Computed values

When a Si_i center in cubic C (space group Fd-3m) (neutral, 2 unpaired electrons) is calculated with DFT-r2SCAN, the separation between silicon and its 5th closest neighboring carbon atom is 1.92 angstrom and the spring constant along the line from silicon to the 5th closest carbon atom is 6.0 eV/Å².